Within PBEsol+DMFT, MoGaN2 (space group P3m1) is found to have a largest long-lived d-shell local moment in the paramagnetic state of 0.241 Bohr magnetons, a largest instantaneous d-shell moment m$_{inst}$ of 1.789 Bohr magnetons and a quasiparticle mass renormalization of 1.173. Within PBEsol+DMFT, sodium nickel oxide (space group P2$_{1}$/c) (+3% [100]/[010] shear strain) is found to have a largest long-lived d-shell local moment in the paramagnetic state of 1.003 Bohr magnetons, a largest instantaneous d-shell moment m$_{inst}$ of 1.372 Bohr magnetons and a quasiparticle mass renormalization of 3.935. Within PBEsol+DMFT, Mo3Ir (space group Pm-3n) (-2% uniaxial strain along [111]) is found to have a largest long-lived d-shell local moment in the paramagnetic state of 0.142 Bohr magnetons, a largest instantaneous d-shell moment m$_{inst}$ of 1.768 Bohr magnetons and a quasiparticle mass renormalization of 1.112. Fe$_{3}$CoPd$_{2}$ (space group P4/mmm) (with the lattice vectors of Fe$_{3}$CoNi$_{2}$) was studied in PBEsol+DMFT, where its largest long-lived d-shell local moment in the paramagnetic state equals 2.216 Bohr magnetons and its largest instantaneous d-shell moment m$_{inst}$ equals 2.580 Bohr magnetons. Within PBEsol+DMFT, La$_{2}$Co$_{2}$AlSi (space group P4mm) is found to have a largest long-lived d-shell local moment in the paramagnetic state of 0.171 Bohr magnetons, a largest instantaneous d-shell moment m$_{inst}$ of 1.411 Bohr magnetons and a quasiparticle mass renormalization of 1.189. Within PBEsol+DMFT, MgCuSe$_{2}$ (space group Cm) is found to have a largest long-lived d-shell local moment in the paramagnetic state of 0.012 Bohr magnetons, a largest instantaneous d-shell moment m$_{inst}$ of 0.319 Bohr magnetons and a quasiparticle mass renormalization of 1.002. Within PBEsol+DMFT, CrCo$_{5}$ (space group P-62m) is found to have a largest long-lived d-shell local moment in the paramagnetic state of 0.368 Bohr magnetons, a largest instantaneous d-shell moment m$_{inst}$ of 2.077 Bohr magnetons and a quasiparticle mass renormalization of 1.647. ordered Ni$_{4}$Sn$_{0.5}$Ge$_{0.5}$ (space group C2/m) (with the lattice vectors of Pd$_{8}$SnGe) was studied in PBEsol+DMFT, where its largest long-lived d-shell local moment in the paramagnetic state equals 0.395 Bohr magnetons, its largest instantaneous d-shell moment m$_{inst}$ equals 1.036 Bohr magnetons and its quasiparticle mass renormalization equals 2.587. Within PBEsol+DMFT, TiTaMg$_{2}$ (space group P4/mmm) is found to have a largest long-lived d-shell local moment in the paramagnetic state of 0.798 Bohr magnetons, a largest instantaneous d-shell moment m$_{inst}$ of 1.901 Bohr magnetons and a quasiparticle mass renormalization of 1.496. Within PBEsol+DMFT, L12 TaCo$_{3}$ ((111)-plane biaxial strain: +1.6%) is found to have a largest long-lived d-shell local moment in the paramagnetic state of 0.235 Bohr magnetons, a largest instantaneous d-shell moment m$_{inst}$ of 1.449 Bohr magnetons and a quasiparticle mass renormalization of 1.508. Within PBEsol+DMFT, FeCo2Ga (space group Fm-3m) (+2.4% biaxial strain in the (001) plane) is found to have a largest long-lived d-shell local moment in the paramagnetic state of 2.587 Bohr magnetons and a largest instantaneous d-shell moment m$_{inst}$ of 2.790 Bohr magnetons. Within PBEsol+DMFT, ZrTi$_{2}$Ag$_{3}$Zn$_{3}$In$_{3}$ (space group Cmm2) is found to have a largest long-lived d-shell local moment in the paramagnetic state of 0.421 Bohr magnetons, a largest instantaneous d-shell moment m$_{inst}$ of 1.727 Bohr magnetons and a quasiparticle mass renormalization of 1.296. HfTiCN (space group R3m) (with the lattice vectors of VTiCN) was studied in PBEsol+DMFT, where its largest long-lived d-shell local moment in the paramagnetic state equals 0.007 Bohr magnetons, its largest instantaneous d-shell moment m$_{inst}$ equals 1.485 Bohr magnetons and its quasiparticle mass renormalization equals 1.057. Ru$_{5}$Ge (space group P-3m1) was studied in PBEsol+DMFT, where its largest long-lived d-shell local moment in the paramagnetic state equals 0.253 Bohr magnetons, its largest instantaneous d-shell moment m$_{inst}$ equals 1.630 Bohr magnetons and its quasiparticle mass renormalization equals 1.267. Within PBEsol+DMFT, 3R-MoS2 (space group R3m) (at 1 GPa) is found to have a largest long-lived d-shell local moment in the paramagnetic state of 0.000 Bohr magnetons and a largest instantaneous d-shell moment m$_{inst}$ of 1.726 Bohr magnetons. Within PBEsol+DMFT, WNi2Al (space group P63/mmc) is found to have a largest long-lived d-shell local moment in the paramagnetic state of 0.062 Bohr magnetons, a largest instantaneous d-shell moment m$_{inst}$ of 1.027 Bohr magnetons and a quasiparticle mass renormalization of 1.167. Within PBEsol+DMFT, NiAg7 (space group Fm-3m) is found to have a largest long-lived d-shell local moment in the paramagnetic state of 0.451 Bohr magnetons, a largest instantaneous d-shell moment m$_{inst}$ of 0.986 Bohr magnetons and a quasiparticle mass renormalization of 1.776. Within PBEsol+DMFT, SrNiP (space group P-6m2) (with the lattice vectors of SrPtP) is found to have a largest long-lived d-shell local moment in the paramagnetic state of 0.242 Bohr magnetons, a largest instantaneous d-shell moment m$_{inst}$ of 0.984 Bohr magnetons and a quasiparticle mass renormalization of 1.782. ordered MgZr$_{0.5}$Ti$_{0.5}$ (space group P4mm) was studied in PBEsol+DMFT, where its largest long-lived d-shell local moment in the paramagnetic state equals 0.193 Bohr magnetons, its largest instantaneous d-shell moment m$_{inst}$ equals 1.706 Bohr magnetons and its quasiparticle mass renormalization equals 1.137. ordered Ti$_{0.5}$Hf$_{0.5}$Cr$_{2}$ (space group F-43m) was studied in PBEsol+DMFT, where its largest long-lived d-shell local moment in the paramagnetic state equals 0.141 Bohr magnetons, its largest instantaneous d-shell moment m$_{inst}$ equals 2.014 Bohr magnetons and its quasiparticle mass renormalization equals 1.227. MgLaNi$_{2}$P$_{2}$ (space group P-3m1) ((11-20)-plane biaxial strain: -1%) was studied in PBEsol+DMFT, where its largest long-lived d-shell local moment in the paramagnetic state equals 0.066 Bohr magnetons, its largest instantaneous d-shell moment m$_{inst}$ equals 0.948 Bohr magnetons and its quasiparticle mass renormalization equals 1.208. hexagonal MnCoGe (under biaxial strain of +2.4% in the (10-10) plane, other dimensions fixed) was studied in PBEsol+DMFT, where its largest long-lived d-shell local moment in the paramagnetic state equals 3.310 Bohr magnetons and its largest instantaneous d-shell moment m$_{inst}$ equals 3.511 Bohr magnetons. Within PBEsol+DMFT, ScHf$_{3}$Ti$_{2}$ (space group P-62m) is found to have a largest long-lived d-shell local moment in the paramagnetic state of 0.159 Bohr magnetons, a largest instantaneous d-shell moment m$_{inst}$ of 1.656 Bohr magnetons and a quasiparticle mass renormalization of 1.089. Ba$_{2}$SrRuO$_{6}$ (space group I4/m) was studied in PBEsol+DMFT (remark: not the ground state), where its largest long-lived d-shell local moment in the paramagnetic state equals 1.394 Bohr magnetons, its largest instantaneous d-shell moment m$_{inst}$ equals 2.072 Bohr magnetons and its quasiparticle mass renormalization equals 2.201.